Calculated properties

r2SCAN gives orthorhombic Y2Co3Ge5 [Ibam] a ΔH_f of -0.53 eV atom⁻¹.
r2SCAN, from the Fermi surface gives rhombohedral Ti4CN3 [R-3m] a ⟨ħω_p⟩ of 6.15 eV.